[r²SCAN] Cu2AgAu2Al2 in C2/m, no. 12: field gradient Vzz (Au) = -6.62 ×10²¹ V/m², field gradient's asymmetry (Au) = 0.93, quadrupole coupling size (Au) = 87.6 MHz, highest NQR line (Au) = 49.6 MHz
[r²SCAN] La2MgIr2Al in Ibam, no. 72: field gradient Vzz (Ir) = -18.2 ×10²¹ V/m², field gradient's asymmetry (Ir) = 0.38, quadrupole coupling size (Ir) = 360 MHz, highest NQR line (Ir) = 184 MHz
[r²SCAN] Mg4RhPtIn2 in P-6m2: field gradient Vzz (Pt) = 2.47 ×10²¹ V/m², field gradient's asymmetry (Pt) = 0.00
[r²SCAN] Ag2Au2Zn in C2/c: field gradient Vzz (Au) = -4.87 ×10²¹ V/m², field gradient's asymmetry (Au) = 0.88, quadrupole coupling size (Au) = 64.4 MHz, highest NQR line (Au) = 36.1 MHz
[r²SCAN+rVV10] KHg2GaBr4 in Fddd: field gradient Vzz (Hg) = -2.95 ×10²¹ V/m², field gradient's asymmetry (Hg) = 0.29
[r²SCAN] MnAu2Zn3 in Cmmm: field gradient Vzz (Au) = 8.98 ×10²¹ V/m², field gradient's asymmetry (Au) = 0.34
[r²SCAN] Zr2TiAuO in P4/mmm, no. 123: field gradient Vzz (Au) = -7.94 ×10²¹ V/m², field gradient's asymmetry (Au) = 0.13, quadrupole coupling size (Au) = 105 MHz, highest NQR line (Au) = 52.6 MHz
[r²SCAN+rVV10] LaY2P in R-3m: field gradient Vzz (La) = -15.9 ×10²¹ V/m², field gradient's asymmetry (La) = 0.00, quadrupole coupling size (La) = 79.2 MHz, highest NQR line (La) = 17.0 MHz, field gradient Vzz (Y) = -1.58 ×10²¹ V/m², field gradient's asymmetry (Y) = 0.00
[r²SCAN+rVV10] La4PtTe3 in Cmmm, no. 65: field gradient Vzz (Pt) = -42.6 ×10²¹ V/m², field gradient's asymmetry (Pt) = 0.28
[r²SCAN+rVV10] HgCl in I4/mmm, no. 139: field gradient Vzz (Hg) = -51.5 ×10²¹ V/m², field gradient's asymmetry (Hg) = 0.00, quadrupole coupling size (Hg) = 482 MHz, highest NQR line (Hg) = 241 MHz
[r²SCAN] Ca4CuAuN2 in Amm2, no. 38: field gradient Vzz (Au) = -20.4 ×10²¹ V/m², field gradient's asymmetry (Au) = 0.42
[r²SCAN+rVV10] GeIrS3 in P21/m, no. 11: field gradient Vzz (Ir) = 9.35 ×10²¹ V/m², field gradient's asymmetry (Ir) = 0.64